Computed values

| crystal | space group | system | theory | remark | result |
|---|---|---|---|---|---|
| InGaZnO4 | P2/m | W on In's site next to a vacancy of Ga, with its cations ordered, in its lowest form at each charge | HSE06 | the supercell may bias an open shell's anisotropy; not checked against measurements | minimum principal component of the elastic dipole tensor, charge state +1, Fermi level at the valence band maximum (positive for expansion) -0.5 eV; second-largest principal value of the elastic dipole tensor Pij at q = +1 with the Fermi level at the valence band edge (positive sign for expansion) 3.5 eV; maximum eigenvalue of the elastic dipole tensor Pij for q = +1 and EF = E_VBM (positive = expansive) 7.3 eV |
| bare m-ZrO2(-111) surface | - | top Zr atom (originally bonded to 6 O), periodic surface cell, 1.33 nm² in area | r²SCAN+rVV10 | - | QTAIM charge of the Zr atom 2.65 e; shortest zirconium–surface bond length 1.98 angstrom |
| amorphous In-Ga-Zn oxide (In:Ga:Zn = 2:1:2) | - | O atom (neighbours In at 2.07 Å (which has 5 O), In at 2.13 Å (5 O), In at 2.15 Å (5 O), Zn at 2.20 Å (4 O)), defect-free, quenched sample 3, 1 eV broadening, energy scale calibrated to ZnO's measured peak | LAK with a full core hole on r²SCAN geometries | such values missed their lab check; a learned potential made the glass | oxygen K-edge photoabsorption onset (defined by σ reaching 0.25 Mb) 531.56 eV; center of gravity of the O K-edge absorption from 528 to 548 eV 538.39 eV; oxygen K-edge absorption peak energy (1st of 3 peaks) 533.2 eV; E_peak (O K-edge XAS, 2nd of 3 peaks) 538.6 eV; photon energy at the 3rd of 3 O K-edge absorption maxima 541.7 eV |
| Al2O3 on As-terminated In0.5Ga0.5As(001) | - | In atom (bonded to 1 O at 2.25 Å and 3 As at 2.59 to 2.65 Å; bonded to the added O; 5.5 Å into the In0.5Ga0.5As from the interface) at O on As's site with added H (charge 0; 4.4 Å into the In0.5Ga0.5As from the interface) in a stack | HSE06 ΔSCF | atoms' shifts narrowly missed their lab check; one small model of the interface; the alloy is an ordered stand-in | ΔEB(In 3d) relative to the same atom in the defect-free system 0.33 eV |
| the gas-phase dissociation AlH(NMe2)2 → Al(NMe2)2 + H | - | - | ωB97M-V//ωB97X-D3(BJ) | not checked against measurements | dissociation energy at 0 K 3.81 eV |
| dissociative attachment process e + TaCl2Br2 → Br⁻ + TaCl2Br in the gas phase | - | - | r²SCAN-D4//ωB97X-D3(BJ) | not checked against measurements; a ground state's spin is unsure | thermochemical threshold at 0 K 0.58 eV |
| reaction W(C6H6)2(g) + 4 SiH3Cl(g) → WSi2(s) + 2 SiCl2(g) + 6 C2H2(g) + 6 H2(g) | - | - | RPBE//rev-vdW-DF2 | this method missed its lab check, putting depositions too far uphill | ΔE_rxn (electronic) 11.95 eV; reaction Gibbs energy at 200 °C with all gaseous species at partial pressures of 1 bar 4.78 eV; reaction Gibbs energy at 300 °C with all gaseous species at partial pressures of 1 bar 3.45 eV; reaction Gibbs energy at 400 °C with all gaseous species at partial pressures of 1 bar 2.11 eV |
| reaction cyclo[CCHCHCHCH]* → cyclo[CCCHCHCH]* + H* on Si-terminated ZrSi2(021) (axes c < a < b) | - | - | RPBE//rev-vdW-DF2 | - | activation energy (Ea) relative to the adsorbed reactant state 0.87 eV |
| Ge on In's site with added H near the interface of amorphous HfO2 on amorphous In3GaZn2O8 | - | 3.3 Å into the amorphous In3GaZn2O8 from interface 1 | HISS | one site in one model; its depth differs with its charge; not checked against measurements | binding energy with respect to atomic H (positive = exothermic binding) at EF = EV of amorphous In3GaZn2O8 5.25 eV; Eb(H) at EF = midgap of a-In3GaZn2O8 (vs. free H atom, Eb > 0 means bound) 3.65 eV |
| α-cristobalite SiO2(101) with 4.9 single silanols per nm² | - | band of the umbrella of SiH3 bonded to O (mixed with the Si-O stretch of O bonded to Hf and Si; antisymmetric Hf-O stretch of O bonded to Hf and Si; the higher in wavenumber of 2 such; one mode per cell) at the reacting site after the step Hf-O-H* + SiH3(NiPr2) → Hf-O-SiH3* + HNiPr2 (earlier: HfCl4 binds at O-H and loses Cl as HCl, then H2O replaces the grafted group's Cl with OH, releasing HCl (three times)), 1.6 nm² cell | rev-vdW-DF2 | such values missed their lab check in r2SCAN+rVV10; the product may have lower forms | vibrational frequency in the harmonic approximation 1001 1/cm |
| a 3-atom Fe cluster on graphene | - | unreacted with the surface | r²SCAN+rVV10 | this method missed its lab check | energy of the heaped or upright form less the flat-lying form -0.21 eV |
| gas-phase fragmentation pathway [ZrF]⁺ → [F]⁺ + Zr | - | - | ωB97M-V//ωB97X-D3(BJ) | not checked against measurements; an atom's spin-orbit lowering may be too small | ΔE of dissociation at 0 K 17.02 eV |